{"formula": "Er4PSb3", "sg": "Cmmm", "xc": "PET-OMat-S (machine-learned potential)", "energy of formation [eV/atom]": -1.18}
{"formula": "PNO2F6", "sg": "Cmmm", "case": "at 1 GPa", "xc": "r2SCAN+D3(BJ)", "volume [Å³/atom]": 11.1}
{"formula": "hexagonal Ca3Na3P2Sb", "sg": "No. 189", "xc": "PBEsol", "remark": "doubtful", "mean electronic relative permittivity": 8.915, "long-wavelength refractive index (mean over directions)": 2.986}
{"formula": "rhombohedral CuV2C", "sg": "No. 160", "xc": "PBEsol", "phonon-limited resistivity at 300 K [μΩ cm]": 45.5}
{"formula": "MgBi2HfO6", "sg": "R3", "case": "+3% shear strain between [11-20] and [0001]", "xc": "r2SCAN", "lowest optical phonon at the zone centre (negative if imaginary) [cm⁻¹]": 61.55}
{"formula": "monoclinic Al2Ag2Se3S", "sg": "No. 5", "xc": "PET-OMAD-S (machine-learned potential)", "volume [Å³/atom]": 23.1}
{"formula": "tetragonal NbTiHfGe", "sg": "No. 99", "xc": "HSE06", "density of states within about 0.2 eV of the Fermi level [states/eV per atom]": 0.560, "mean Fermi velocity [10⁵ m/s]": 4.059, "shear modulus (Hill average) [GPa]": 49.65, "Young's modulus (Hill average) [GPa]": 133.2, "elastic constant C11 [GPa]": 181.7, "elastic constant C12 [GPa]": 142.1}
{"formula": "tetragonal SnGe3C6", "sg": "No. 119", "xc": "r2SCAN+rVV10+SOC", "density of states within about 0.2 eV of the Fermi level [states/eV per atom]": 0.063}
{"formula": "rhombohedral Sc4Ba3O9", "sg": "No. 148", "xc": "r2SCAN", "remark": "doubtful", "mean electron mass [m_e]": 2.03}
{"formula": "LaPdMnGe2", "sg": "I-4m2", "xc": "SevenNet-0 (machine-learned potential)", "elastic constant C44 [GPa]": 28.77, "Poisson's ratio (Hill average)": 0.357, "longitudinal speed of sound in a polycrystal [km/s]": 3.848, "transverse speed of sound in a polycrystal [km/s]": 1.816, "elastic Debye temperature [K]": 226.4}
{"formula": "ScAgZnAl", "sg": "F-43m", "case": "+1% biaxial strain in the (001) plane", "xc": "PBEsol", "volume [Å³/atom]": 16.7}
{"formula": "monoclinic BiBa2SbO5", "sg": "No. 4", "xc": "PBEsol", "mean electronic relative permittivity": 5.347, "long-wavelength refractive index (mean over directions)": 2.312}
{"formula": "tetragonal AlNi4Pt2Ge5", "sg": "No. 139", "xc": "r2SCAN+rVV10", "density of states within about 0.4 eV of the Fermi level [states/eV per atom]": 0.397}
{"formula": "rhombohedral Al5In3P6Sb2", "sg": "No. 160", "xc": "PBEsol", "elastic Debye temperature [K]": 323.3}
{"formula": "orthorhombic Rh2Cr", "sg": "No. 71", "case": "constrained to the MoRh2 lattice", "xc": "MACE-MPA-0 (machine-learned potential)", "remark": "without LO-TO splitting", "top optical phonon [cm-1]": 149}
{"formula": "Mg2ScPd2", "sg": "C2/m", "xc": "PBEsol", "remark": "without LO-TO splitting", "top optical phonon [cm-1]": 280}